Simulation summary

Compound  Symmetry  Case  Theory  Remark  Electron band mass [m_e]  experiment
Cu2GaVSe4  I-4  -  PBE  -  1.42  -
InGa2BN4  Pm  -  PBE  -  0.18  -
spinel cobalt rhodite  -  -  r2SCAN  -  0.55  -
Zr3Si3N8  P31c, No. 159  -  PBEsol  -  1.54  -
GaIn3Te4  P3m1, No. 156  (0001) in-plane biaxial strain of -2%  PBE+D3  -  0.07  -
LiGeNbO5  Pnma  -0.5% uniaxial strain along [100]  PBE  doubtful  1.83  -
Ge2Bi2SeTe4  Cm, No. 8  (001) in-plane biaxial strain of +1%  WC  doubtful: the gap is so narrow that the bands may be inverted  0.09  -
CdZn2Te3  P3m1  -  r2SCAN  -  0.10  -
TiSnPb2O6  P4/mmm, No. 123  -  PBE+rVV10L  doubtful  0.73  -
cubic LaAlO3  Pm-3m  -  r2SCAN+rVV10  -  0.53  -
PbMg5S3Se3  Cm  at 2 GPa  PBEsol  -  0.33  -
BiTaK2O6  Fm-3m, No. 225  -  r2SCAN  -  0.27  -
Ga2B3N3P2  Cm, No. 8  P = 5 GPa  GLLB-SC  -  0.44  -
Sn2Ge2Se3Te  Pm, No. 6  uniaxially strained by +1.6% along [010]  LDA  -  0.17  -
AlIn5As6  Cm, No. 8  -  r2SCAN  -  0.03  -
Hf2CaBaO6  Amm2, No. 38  -  PBEsol  -  0.65  -
bismuth(III) telluride  R-3m, No. 166  (0001) in-plane biaxial strain of -0.75%  LDA  doubtful: the gap is so narrow that the bands may be inverted  0.07  unstrained Bi2Te3 (tetradymite, R-3m): electron mass 0.58 m_e (density-of-states)
Cd3ZnTe4  Cm  -1.5% biaxial strain in the (001) plane  PBEsol  -  0.07  -
AlInSb2  Cm, No. 8  uniaxially strained by +2% along [001]  PBE  -  0.04  -
SnSi9  I-4, No. 82  -  PBE  doubtful  0.26  -
Ga4As3P  Cm, No. 8  (001) in-plane biaxial strain of -2%  r2SCAN+D3(BJ)  -  0.16  GaP0.25As0.75 (alloy, F-43m): electron mass 0.15 m_e (5.7e+18 carriers per cm³, 300 K, n-type, reflectivity and Faraday rotation)
cotunnite (lead(II) chloride)  Pnma, No. 62  biaxially strained by +2.25% in the (010) plane, cell otherwise fixed  LDA  doubtful  1.06  -
SrBa3Te4  Pm-3m, No. 221  uniaxially strained by +2% along [110]  LDA  -  0.29  -
GaAl2N3  P3m1  +3% shear strain between [11-20] and [1-100]  PBEsol+D3  doubtful  0.37  -